CoPtNi$_{2}$ (space group Pmmm, orthorhombic) by LAK → computed VBM–CBM gap 0.00 eV
Hf$_{2}$TaSe$_{6}$, atomically thin sheet, biaxially strained in plane by +3.2% by GGA-PBE → E$_{vac}$ − E$_{F}$ 4.93 eV
Co$_{10}$NiPd (space group P3m1, trigonal) by PET-OMat-S (machine-learned potential) → G$_{H}$ 89.63 GPa, E$_{VRH}$ 226.7 GPa, C$_{11}$ 297.4 GPa, C$_{12}$ 113.4 GPa, C$_{13}$ 77.18 GPa, C$_{33}$ 316.9 GPa
lithium metal (space group Im-3m, cubic) by PBEsol+SOC → bulk elastic modulus 14 GPa; vs experimental value: bulk modulus = 11.43 GPa (295 K, average of several measurements)
ordered CdS$_{0.2}$Te$_{0.8}$ (space group R3m, rhombohedral), +1.6% [11-20] uniaxial strain, lateral dimensions fixed by PET-OMat-S (machine-learned potential) → elastic strain energy 1.559 meV/atom, uniaxial stress σ (positive in tension) 0.897 GPa
Pt$_{3}$Pd$_{4}$NiSi$_{8}$ (space group Pm, monoclinic), uniaxial [100] strain of +1.5% by DFT-LDA → D(E) averaged from about 0.4 eV below to about 0.4 eV above E$_{F}$ 0.259 states/eV per atom, elastic strain energy 1.860 meV/atom, uniaxial stress σ (positive in tension) 2.892 GPa
tantalum arsenide (space group I4$_{1}$md, tetragonal) by rev-vdW-DF2 → minimum optical phonon frequency ω$_{min}$ at the Γ point (imaginary modes negative) 121.5 cm^-1
TiMo (space group Cmmm, orthorhombic), +1% [010] uniaxial strain, lateral dimensions fixed by SevenNet-l3i5 (machine-learned potential) (remark: without LO-TO splitting) → ω$_{max}$(Γ) 222 cm^-1